Computed values

Task: estimate the LAK on r²SCAN geometries result for an O atom (bonded to 2 Ga and 1 Zn; 3.64 Å from the defect) at interstitial H (charge -1; as a hydroxyl; nearest metals Ga at 2.4 Å, Ga at 2.5 Å, Ga at 2.6 Å, Ga at 2.6 Å and Ga at 2.9 Å) in amorphous gallium zinc oxide with an atomic Ga:Zn ratio of 5:1 (remark: such values missed their lab check; a learned potential made the glass; metals trap two of the electrons; includes a lasting rearrangement of the glass).
Answer: C_Q(¹⁷O) 4.21 MHz

Task: estimate the PBEsol on rescaled r²SCAN geometries result for an unsupported nanowire of diameter 1.07 nm with its axis along [110], made of ZrN (No. 225) (24 atoms per repeat, as Zr12N12) (remark: not checked against measurements).
Answer: energy per atom relative to the bulk crystal at 0 K 0.739 eV atom⁻¹ and surface excess energy based on nominal area at 0 K 2.66 J/m2

Task: estimate the r²SCAN with HSE06 band edges result for the point defect Ni_i in zinc blende CdS (remark: a lower state may be missing).
Answer: ZPL of the conduction-band-to-defect transition (initial charge state +2) 1.36 eV, lattice relaxation energy for electron capture by the +2 charge state 0.50 eV, mean phonon energy Eph for capture of an electron by the +2 charge state 16 meV, lower-bound Huang-Rhys factor for capture of an electron by the defect with charge +2 30.4, classical barrier for electron capture by multiphonon emission at a center of charge +2 0.36 eV and emission linewidth at 300 K for electron capture by the +2 charge state 0.39 eV

Q: What does PBEsol ΔSCF on r²SCAN+rVV10 geometries give for a C atom (in C10H10LaO3; bonded to H, 2 C and La; C-C 1.42 to 1.51 Å, C-La 2.68 Å) of the adsorbed product of the step O-La(C5H5)2* + O3 → O-La(C5H5)(C5H5O3)* (earlier: LaCp3 binds at O-H and loses Cp as CpH) on α-cristobalite SiO2(101) with 4.9 single silanols per nm² (coverage 0.61 per nm²) (remark: its lab check passed, but had no case like this; the product may have lower forms)?
A: The C 1s BE (vs. E_vac of the adsorbate-free surface, one-point calibration to experiment) is 288.64 eV.

Q: What does RPBE//rev-vdW-DF2 give for the reaction HI* → H* + I* on Ru(0001) precovered with 2.5 acac per nm² (1.59 nm² cell, acac: acetylacetonate) (remark: the layer rearranges into a higher form than its reference, and a lower one may exist; a lower path, on which other bonds change too, may exist; the clean surface's value is doubtful; the saddle is mainly another motion than the bond's breaking; it binds differently on the clean surface; the clean surface's cell may differ in width)?
A: The difference in gas-referenced transition-state energy between the covered and clean surfaces (covered − clean) is 0.87 eV.

Task: estimate the r²SCAN result for an N vacancy near the interface of a SiO2 layer on the polar faces of Al0.25Ga0.75N (3.9 Å into the Al0.25Ga0.75N from interface 1, the metal face, (0001), of Al0.25Ga0.75N against SiO2, at a site bonded to 2 Al + 2 Ga, Fermi level at the VBM of Al0.25Ga0.75N, against N2 molecules) (remark: one site in one model; includes a wider rearrangement of the stack; not converged with the cell's size; an unsure charge correction; not checked against measurements).
Answer: ΔEf, charge state +3 2.24 eV

Task: estimate the transition-state theory on RPBE with r²SCAN+rVV10's prefactor result for a single Pd adatom on Os(0001) (remark: the same calculation in r2SCAN+rVV10 missed its lab check on barriers; only a scale, as the barrier is under 3 kT).
Answer: jump rate per path along the easiest diffusion direction at 400 °C 1.1e+11 s⁻¹

Q: What does r²SCAN give for a Zn atom (bonded to 3 O; to 4 O without the defect; 1.48 Å from the defect) at an O vacancy (charge 0; the missing O was bonded to 1 Ga and 2 Zn; nearest metals Ga at 1.4 Å, Zn at 1.5 Å, Zn at 2.1 Å, Zn at 3.1 Å and In at 3.5 Å) in amorphous indium gallium zinc oxide with an atomic ratio of In:Ga:Zn = 2:1:3 (remark: such values missed their lab check; a learned potential made the glass; the sign means little, as η is near 1)?
A: The ⁶⁷Zn quadrupole coupling constant (C_Q) is -17.6 MHz and the asymmetry parameter η of the electric field gradient tensor is 0.94.

Q: What does rev-vdW-DF2 give for adsorbed HBr on clean RuO2(110) (coverage 0.85 per nm², reacted: split into Br (on Ru) and H (on O), 1 Br-H bond opened) (remark: the same calculation in r2SCAN+rVV10 missed its lab check)?
A: The energy of reactive adsorption from the gas phase, negative for exothermic adsorption is -2.25 eV.

Task: estimate the DD-r²SCAN result for Au on Ga's site in CuAu-I ordered InGaAs2 (P-4m2) (net spin 0 μB at charge 0 and 1 μB at charge -1) (remark: the spin is unsure; from an extrapolated curve; such barriers missed their lab check, and real ones can be far lower).
Answer: hole capture barrier Eb (classical, CCD, initial charge state q = -1) 0.33 eV

Q: What does DD-PBE0 on HSE06 geometries give for the Ga_Al–Ga_Al pair in alpha-Al2O3 (No. 167) (charge +1, spin 1/2, about C1 symmetry, nucleus: Al with 6 O at 1.84 to 1.96 Å, 1.91 Å from the atom with the most spin)?
A: The ²⁷Al quadrupolar coupling constant is -2.75 MHz and the integrated spin magnetization in the atom's Voronoi volume is -0.005 electrons.

Q: What does binary-encounter-Bethe (BEB) theory on G0W0 levels//ωB97X-D3(BJ) give for gaseous CuCl(PH3) (name: chloro(phosphine)copper) (remark: not checked against measurements)?
A: The total electron-impact ionization cross section Q_ion(70 eV) is 11.2 Å², the total electron-impact ionization cross section Q_ion(100 eV) is 11.3 Å², the total electron-impact ionization cross section Q_ion(200 eV) is 9.71 Å², the total electron-impact ionization cross section Q_ion(500 eV) is 6.27 Å² and the total electron-impact ionization cross section Q_ion(1000 eV) is 3.98 Å².

Q: What does r²SCAN+rVV10 give for polar orthorhombic (Pca21) ZrO2 with Er on 6.25% of the cation sites and compensating vacancies on 1.56% of the O sites (clamped to the polar phase's (111) plane at +2% biaxial strain, in its own lowest orientation, one quasi-random Zr30Er2O63 cell) (remark: not checked against measurements)?
A: The total energy relative to the ferroelectric orthorhombic (Pca2_1) film is 0.0 meV per formula unit.

Q: What does r²SCAN+rVV10 give for the reaction B-O + CH3OH → B-OCH3 + H-O of one molecule with one B-O bond in borophosphosilicate glass (BPSG) with 3 B and 2 P atoms per 14 Si atoms (Si28B6P4O75 cell) (at one 1.36 Å bond picked as typical, with the attacked B bonded to 3 O, and the leaving O to 1 B and 1 Si at an angle of 124° to the bond) (remark: not checked against measurements; the glass is a bond-switching model)?
A: The energy of the unreacted molecule adjacent to the bond vs. the isolated molecule and guest-free glass is -0.67 eV.

Task: estimate the TASK on r²SCAN geometries result for InP (space group F-43m) doped with Ga to 1.2×10²¹ cm⁻³ (6.25% substitution of In) (periodic array of neutral dopants, at the undoped r2SCAN+rVV10 lattice, no spin-orbit coupling) (remark: the same calculation in HSE06 missed its lab check).
Answer: computed ΔEg on doping (host-like band edges) -0.048 eV

Q: What does r²SCAN with half a core hole give for an O atom (neighbours Ga at 1.86 Å (which has 4 O), Ga at 1.92 Å (3 O), Ga at 1.98 Å (5 O); 2.4 Å from the defect) at an O vacancy (charge 0; the missing O was bonded to 1 In and 2 Ga; nearest metals In at 1.4 Å, Ga at 1.5 Å, Ga at 2.5 Å, In at 3.4 Å and Ga at 3.6 Å) in amorphous indium gallium oxide with an atomic In:Ga ratio of 1:5 (remark: such values missed their lab check; a learned potential made the glass)?
A: The defect-induced shift of the same atom's O K-edge onset is -0.22 eV and the change in oxygen K-edge X-ray absorption centroid energy from that of the same atom without the defect is -0.22 eV.